Computed values

W5Mo (space group Cmmm); r2SCAN meta-GGA; volume: 15.9 Å³/atom
Rh2Si3Bi (space group R-3m); r2SCAN meta-GGA; volume: 18.0 Å³/atom
CmFe3Si2 (space group P6/mmm); r2SCAN meta-GGA; volume: 14.6 Å³/atom
CaCSbF (space group Pm); r2SCAN meta-GGA; volume: 19.1 Å³/atom